DFT results

| crystal | symmetry | system | method | remark | result |
|---|---|---|---|---|---|
| WMoO6 | - | sheet, -2.4% uniaxial strain along a shortest lattice vector | DFT (PBEsol) | doubtful | electron affinity (EA) 6.81 eV |
| tetragonal calcium mercury bismuth fluoride CaHgBiF | P4/nmm | - | PET-MAD-S 1.6 (machine-learned potential) | doubtful: it relaxed to a cell whose proportions differ from the given one's by over 8% | formation energy per atom -1.62 eV per atom |